## Li4TiO4 (space group Cmcm), -0.5% uniaxial strain along [001]
GLLB-SC results
theoretical minimum direct energy gap: 7.276 eV

## HfZr2TiO8 (space group P2)
DFT-r2SCAN results
theoretical minimum direct energy gap: 3.434 eV

## cubic perovskite LAO, (001)-plane biaxial strain: +1.5%, cell clamped out of plane
HSE06@PBE results
theoretical minimum direct energy gap: 5.195 eV
experimental value: unstrained LaAlO3 (perovskite, R-3c): band gap 5.6 eV

## Zn2ZrTiO6 (space group C2/m), ε_biax = +1% in the (001) plane
HSEsol results
theoretical minimum direct energy gap: 4.129 eV

## CuAu-ordered GaAlN2 (space group P-4m2), -1.5% uniaxial strain along [001]
HSE06@PBE results
theoretical minimum direct energy gap: 4.012 eV

## tetragonal strontium carbide
GW (G₀W₀@PBE) results
theoretical minimum direct energy gap: 4.386 eV

## SnSi2O6 (space group C222), at the lattice parameters of GeSi2O6
HSE06@PBE results
theoretical minimum direct energy gap: 5.141 eV

## AgSbBr4 (space group P3m1)
DFT-HSE06 results
theoretical minimum direct energy gap: 1.937 eV

## Na3CaLuSe4 (space group P-43m)
HSE06@PBE results
theoretical minimum direct energy gap: 3.562 eV

## rutile titanium dioxide (space group P42/mnm), uniaxially strained by +2% along [001], zero transverse strain
DFT-HSE06 results
theoretical minimum direct energy gap: 3.261 eV
experimental value: unstrained TiO2 (rutile, P42/mnm): smallest direct gap 3.2 eV

## AlB3N4 (space group Pmm2), at 4.5 GPa
GW (G₀W₀@PBE) results
theoretical minimum direct energy gap: 4.272 eV

## Al6Te3SeS2, 2D sheet
DFT (LDA) results
theoretical minimum direct energy gap: 1.634 eV